HfTiGe2O8 (Cm)
functional: HSE
computed maximum bandgap in the neighbourhood of the Fermi energy: 4.604 eV
computed energy of the lowest unoccupied state relative to the highest occupied state: 4.604 eV

V3Rh5 (Amm2), neutral Rh vacancy (site 1 of 3), 32-atom cell
functional: r²SCAN
DOS within ~0.4 eV of EF: 0.853 states/eV per atom
spin polarisation near the Fermi level: 11.74 %
total magnetization of the cell: 10.67 μB
highest spin moment of any atom: 1.273 μB

AgCu2GaS4 (Pmn21)
functional: GGA-PBEsol
volume per atom: 19 Å³ per atom

VTaO4 (I-4m2), neutral O vacancy (next to 1 Ta and 2 V), 30-atom cell
functional: r²SCAN+D3(BJ)
DOS within ~0.4 eV of EF: 0.209 states/eV per atom
spin polarisation near the Fermi level: 72.78 %
total magnetization of the cell: 11.52 μB
highest spin moment of any atom: 1.863 μB

SiSe (Cmc21), 2D sheet, 2-layer
functional: rVV10
IP: 4.9 eV

PtSi2 (Pnnm), aluminum on the silicon site (Al_Si), 1/16 substitution
functional: GGA-PBEsol
DOS within ~0.4 eV of EF: 0.336 states/eV per atom

LaAu (Pnma), (001) face, slab thickness = 8.9 Å
functional: HSE
work function: 2.7 eV

Cs3CoH6 (Fm-3m), (110) surface, 6.2 Å film
functional: SevenNet-0+D3(BJ) (machine-learned potential)
surface energy: 0.2 J m-2

ZnGa3Al12 (P4/mmm)
functional: r²SCAN+D3(BJ)
DOS within ~0.4 eV of EF: 0.379 states/eV per atom

TeAsCl (P63mc), 2D sheet, thickness 1 layer
functional: DFT-LDA
hole effective mass mh* harmonically averaged over directions: 0.872 m0

Rh2O3(II)-type Al2O3, molybdenum on the aluminum site (Mo_Al), 6.25% Mo doping
functional: GW (G₀W₀@r²SCAN)
computed maximum bandgap in the neighbourhood of the Fermi energy: 4.539 eV
computed energy of the lowest unoccupied state relative to the highest occupied state: 4.539 eV
experimental value: undoped Al2O3 (sapphire, R-3c): band gap = 9.0 eV (300 K)

NiAu3As8 (R-3)
functional: r²SCAN
DOS within ~0.4 eV of EF: 0.409 states/eV per atom